{"formula": "α-cristobalite SiO2(101) with 4.9 single silanols per nm²", "case": "band of the Hf-O stretch of O bonded to Hf and La (mixed with the motion of the slab's own bonds; one mode per cell) at the reacting site after the step La-O-H* + Hf(NMe2)4 → La-O-Hf(NMe2)3* + HNMe2 (earlier: LaCp3 binds at O-H and loses Cp as CpH, then H2O replaces the grafted group's Cp with OH, releasing CpH (twice)), 1.6 nm² cell", "xc": "r2SCAN+rVV10", "remark": "not checked against measurements; other bonds also changed, which the equation doesn't show; the product may have lower forms; less sure, as it couples to atoms that were held", "infrared intensity (per cell, field normal to the surface) [km/mol]": 140}
{"formula": "Si(001)-2×1 surface without adsorbates", "case": "band of the wag of AsH2 bonded to Si (one mode per cell) at the reacting site after the step AsH3(g) → AsH2* + H* (at the two atoms of one dimer (bare Si and bare Sn)), computational cell 2.4 nm² in area", "xc": "r2SCAN+rVV10", "remark": "not checked against measurements; the product may have lower forms", "infrared intensity (per cell, field normal to the surface) [km/mol]": 5.3}